Calculations on the (10-2) surface plane of monoclinic MnP4O11 (space group P2_1/c) with r2SCAN+U yield an IP of 6.71 eV.

Calculations on rhombohedral BaRh2Cu (space group R-3m) with DFT (r2SCAN) yield a D_calc of 9.00 g/cm3, an energy relative to the most stable decomposition products of 36 meV/atom, a cohesive energy E_c of 4.31 eV per atom and a DOS at the Fermi level of 0.45 per eV per atom.